Simulation summary

With hybrid DFT (HSE06), we obtain for CdHgTl2Cl2 (P-4m2) a volume of 31.6 Å³/atom.